Sr(OH)2·H2O (Pmc21, No. 26); HSE; computed bandgap energy: 6.28 eV